Q: What does PET-OMat-S (machine-learned potential) give for Mg₄Nb₄Fe₃RuNi₄ (No. 215)?
A: The transverse speed of sound in a polycrystal is 2.732 km/s and the elastic Debye temperature is 376.2 K.